When CsAt (space group Pm-3m) is calculated with r2SCAN+rVV10, the ⟨V_Bader⟩(Cs) is 40.4 Å3 and the ⟨V_Bader⟩(At) is 59.6 Å3.
We ran r2SCAN+U on MgMnO(AsO4) (space group No. 19) and found that its valence band edge splitting ΔE_v between spin channels is 1.25 eV and its absolute difference between majority- and minority-spin CBM energies is 1.55 eV.
We ran DFT (r2SCAN) on CaZnH4 (space group No. 63) and found that its V/N is 12.1 Å3/atom.
When Ba3InAlSi2 (space group No. 44) is calculated with DFT (r2SCAN), the E_form is -0.49 eV/atom.
When TeAt (space group C2/m) is calculated with r2SCAN+rVV10, the first-neighbor distance r(Te–At) is 2.88 angstrom and the d_NN(Te–Te) is 2.93 angstrom.
When Bi4FeS7 (space group No. 12) is calculated with DFT (r2SCAN), the average QTAIM charge of Bi is 1.37 e, the average QTAIM charge of Fe is 1.13 e and the average QTAIM charge of S is -0.95 e.
We ran DFT (r2SCAN) on Ti3TaCo2 (space group No. 123) and found that its abs(C_Q) for Co is 5.45 MHz and its highest pure quadrupole resonance frequency of cobalt is 1.17 MHz.
When thallium(III) iodate (space group No. 148) is calculated with hybrid DFT (HSE06), the computed VBM–CBM gap is 3.57 eV.
When Er3Ir3Ga8 (space group No. 71) is calculated with DFT (r2SCAN), the density of electronic states at ε_F is 0.42 per eV per atom.
When Tl2CeMgSe4 (space group No. 10) is calculated with r2SCAN+rVV10, the E_form is -1.23 eV/atom.
We ran r2SCAN+rVV10 on TaIrS4 (space group No. 31) and found that its per-atom electron population of the occupied Ir(5d) states is 7.4, its occupied Ir 5d band center relative to the valence band maximum is -3.43 eV, its per-atom electron population of the occupied Ta(5d) states is 3.7, its per-atom electron population of the occupied S(3p) states is 4.4 and its occupied S 3p band center relative to the valence band maximum is -3.45 eV.
When NiVF6 (space group No. 2) is calculated with r2SCAN+U, the rigidity modulus is 35.2 GPa, the Young's modulus is 76.9 GPa, the Poisson's ratio is 0.09, the ρ is 3.87 g/cm^3, the bulk modulus (K) is 26.7 GPa and the universal anisotropic index is 2.8.